AcMg₉Ag₂ (I4₁/amd) by DFT-r2SCAN → E_surf for the lowest-energy termination of the most easily formed face 0.87 J/m²
Ba₇Mg₂Mn₃V₂O₂₀ (R-3m) by r²SCAN+U → shear modulus 49 GPa, Young's modulus E 125 GPa
WMo₇F₄₈ (Im-3m), (111) facet by r²SCAN+rVV10 → surface formation energy 0.03 J/m²
Ca3SiO (Pnma) by r²SCAN+rVV10 → E_form -1.68 eV atom⁻¹
Ca₂CuZn₂P₃ (P6₃/mmc), (0001) facet by the study of adsorption in HSE06+D4 (starting from r²SCAN's structures) → CO adsorption energy (HSE06+D4) -0.32 eV
CaMn₂Bi₂ (P2₁/m) by r²SCAN+rVV10 → splitting between the lowest and next conduction bands at the conduction band minimum 0.09 eV, smallest separation ΔE_min to the next band for near-edge hole states 0.03 eV, lowest hole effective mass in any crystal direction 0.23 m_e, maximum eigenvalue of the hole effective-mass tensor 2.64 m_e, energy separation between the VBM and the opposite-spin valence band edge 0.00 eV, VB1–VB2 splitting at the VBM 0.78 eV
Ti₂GaSb₃ (P-4m2), (112) facet by DFT-r2SCAN → vacuum work function 4.55 eV
wolframite indium tantalate by r²SCAN (on a learned potential's structures, which DFT didn't relax again where its forces were small, with any size correction from that potential's own relaxations) → oxygen vacancy migration energy for three-dimensional diffusion 1.66 eV